DFT results

C15 Laves phase GdRu2 (Fd-3m)
functional: r²SCAN
saturation magnetization: 1.18 T
spin polarization P at the Fermi energy: 45 %
measured: GdRu2 (C14, P63/mmc): saturation moment per atom 2.12 μB

Sc₆Co₅Ni (Cmmm)
functional: r²SCAN
saturation magnetization: 0.11 T
spin polarization P at the Fermi energy: 37 %

PbCrPuO₆ (P3̄1c)
functional: r2SCAN+U
saturation magnetization: 0.36 T

Cs3PuCl7 (Cm)
functional: r2SCAN+rVV10
saturation magnetization: 0.12 T

YScMg₂ (Fm3̄m)
functional: r²SCAN
saturation magnetization: 0.023 T
spin polarization P at the Fermi energy: -1 %

TlCuGaF₆ (C2)
functional: r2SCAN+U
saturation magnetization: 0.080 T

Ba2Zn(P3O9)2(O2)5 (C2/c)
functional: r²SCAN
saturation magnetization: 0.18 T

Rb₂CoPu₃O₁₂ (P1̄)
functional: r2SCAN+U
saturation magnetization: 0.37 T

KFeZrS₃ (Cmcm)
functional: r²SCAN
saturation magnetization: 0.27 T
spin polarization P at the Fermi energy: -100 %

Fe₂Rh₅Cu (I4/mmm)
functional: r²SCAN
saturation magnetization: 1.02 T
spin polarization P at the Fermi energy: -7 %

CrFe₂Pd₈ (C2/m)
functional: r²SCAN
saturation magnetization: 0.34 T
spin polarization P at the Fermi energy: -58 %

HfZr₄Co₅ (P4/mmm)
functional: r²SCAN
saturation magnetization: 0.35 T
spin polarization P at the Fermi energy: 56 %

Rb₂PuF₆ (P3̄m1)
functional: r2SCAN+U
saturation magnetization: 0.28 T

FeNi₂Au (I4/mmm)
functional: r²SCAN
saturation magnetization: 1.02 T
spin polarization P at the Fermi energy: -45 %

K₃Np(PO₄)₂ (P2₁/m)
functional: r²SCAN
saturation magnetization: 0.23 T

PaU₃S₄ (R3̄m)
functional: r²SCAN
saturation magnetization: 0.60 T
spin polarization P at the Fermi energy: 20 %